Pb1 Pd1 Yb1 (P-62m), yttrium substitutional on ytterbium, 1-in-9 replacement | DFT-HSE06 | DOS near E_F (about ±0.4 eV) 0.437 states/eV per atom
Fe4 La1 O12 Sr3 (Im-3m) | mBEEF | DOS near E_F (about ±0.4 eV) 0.228 states/eV per atom | maximum atom-resolved spin moment 3.396 Bohr magnetons